Calculated properties

Al in No. 225, Pᵢ, minimum-energy P site, 6 Al in the coordination shell, with Al dislodged from host lattice sites / DFT-r2SCAN / lowest of the three local vibrational mode energies of P (host atoms fixed) 33 meV / P vibrational energy ħω (middle of three modes, frozen host lattice) 33 meV / highest of the three localised-mode energies of phosphorus (frozen host) 41 meV